Calculated properties

compound; system; functional; remark; result
HCl* → Cl* + H* on Cl-precovered Rh(111) (4.0 Cl atoms/nm²); in-plane cell area 1.01 nm²; harmonic transition-state theory on r²SCAN+rVV10//rev-vdW-DF2; "the same calculation in rev-vdW-DF2 missed its lab check on clean surfaces' barriers; the saddle is mainly another motion than the bond's breaking; the slab's lower magnetic state isn't used"; log10 of the reverse reaction rate per site in s⁻¹ at unit coverages and 300 °C 4.1
bare Mo(110); "reaction [C4H9O3P]H* + MoOCl4 → [C4H9O3P]MoOCl3* + HCl at a full inhibitor layer of butylphosphonic acid (bound by BuPO3H2 → PC4H10O3* + ½ H2; 5.9 per nm²), less one molecule per cell,, 1.54 nm² cell, gas at 10 Pa"; transition-state theory on rev-vdW-DF2//r²SCAN+rVV10; "not checked against measurements; each molecule is taken to wait as the bound ion; from a constrained structure, not a true saddle; its electronic state is in doubt; the adsorbed precursor is ionized, so this holds only at about one per cell; the final products' energy is unknown; the reference layer relaxed to a lower form; with estimated vibrations"; "common logarithm of the net per-site reaction rate in s⁻¹ at 250 °C, competition from other reactions ignored -21.0; common logarithm of the net per-site reaction rate in s⁻¹ at 400 °C, competition from other reactions ignored -13.6; common logarithm of the net per-site reaction rate in s⁻¹ at 550 °C, competition from other reactions ignored -9.2"
W(110)/TiN(001)/W(110) stack (bcc W, 6 atomic planes of rocksalt TiN); lowest layer named first, shared in-plane supercell holding 15:12:15 surface cells, peak strain 2.2%, angle between close-packed rows across the lower interface 8°, across the upper 8°; RPBE; "the same calculation in r2SCAN missed its lab check; an idealized interface"; work of adhesion Wad of the interface between TiN and the top W layer 1.90 J m-2
diffusion of the interstitial O along the Σ3 (111)[1-10] symmetric tilt grain boundary in CsCl-type NiAl; -; r2SCAN; not checked against measurements; defect segregation energy, E_seg, from the NiAl bulk to the boundary (negative for attraction) -1.41 eV
the gas-phase reaction In(acac) + H2O → In(OH) + Hacac; acac: acetylacetonato; CCSD(T)//PBE0-D3(BJ); not checked against measurements; reaction enthalpy at 298 K 74.7 kJ mol⁻¹
pair of neutral Ar and Y atoms in vacuum; lowest potential curve found, separated-atom asymptote set to zero; scalar-relativistic LDA; not checked against measurements; "interaction potential at an internuclear distance of 0.25 Å 7674.3 eV; interaction potential at an internuclear distance of 0.3 Å 5028.5 eV; interaction potential at an internuclear distance of 0.35 Å 3497.9 eV; interaction potential at an internuclear distance of 0.4 Å 2499.3 eV; interaction potential at an internuclear distance of 0.45 Å 1776.0 eV; interaction potential at an internuclear distance of 0.5 Å 1294.9 eV"
the reaction 3 RhF6(g) + 17 SiH3Cl(g) → Rh3Si4(s) + 9/2 SiF4(g) + 17/2 SiCl2(g) + 51/2 H2(g); -; ωB97M(2) with measured sublimation enthalpies and rev-vdW-DF2's formation energy of the solid; the same calculation in ωB97M-V missed its lab check; ΔH_rxn(298 K) -46.47 eV
w-CoO(0001) with a bridging OH density of 5.7 × 10¹⁴ cm⁻² (Co native oxide model); inhibitor layer of butylphosphonic acid (bound by BuPO3H2 → PC4H10O3* + H*), A = 1.40 nm² per cell; HSE06-D3(BJ)//r²SCAN+rVV10; "r2SCAN+rVV10 missed its lab check on layers' densities and losses; some protons have moved"; "reaction energy per added molecule from 0 to 0.7 per nm² -3.38 eV; reaction energy per added molecule from 0.7 to 1.4 per nm² -3.88 eV; reaction energy per added molecule from 1.4 to 2.1 per nm² -3.55 eV; reaction energy per added molecule from 2.1 to 2.8 per nm² -2.27 eV; reaction energy per added molecule from 2.8 to 3.6 per nm² -1.14 eV"
OH-covered am-InGaZnO4 in a rearranged geometry, with 1.7 × 10¹⁴ OH/cm² replaced by F; surface area of 1.16 nm² per cell; rev-vdW-DF2//r²SCAN+rVV10; one patch of a glass that a learned potential made; change in vacuum level on surface modification, aligned to the potential in the slab interior 0.52 eV
the gas-phase dissociative electron attachment e⁻ + BMe2(NHtBu) → BMe(NHtBu) + CH3⁻; -; ωB97M-V//ωB97X-D3(BJ); not checked against measurements; 0 K thermochemical limit for the reaction 4.33 eV
the aqueous cleavage of the Si-N bond of SiH2(NH2)-NHSiH3 (a cluster model of hydrogen-rich nitride or polysilazane) by HF; 3 further explicit waters, etchant at 1 mol/L, an alternative to the lowest path found, associative path; ωB97M-V/SMD//B3LYP-D4; "this method missed its lab check; ωB97M-V's Si-N barriers are far below those from measured etch rates"; largest free energy barrier at 25 °C measured from the reactants or any preceding minimum 75.9 kJ mol⁻¹
gas-phase dissociation SbH2(NMe2) → SbH(NMe2) + H; -; PBE0-D3(BJ)//ωB97X-D3(BJ); not checked against measurements; dissociation energy at 0 K 2.53 eV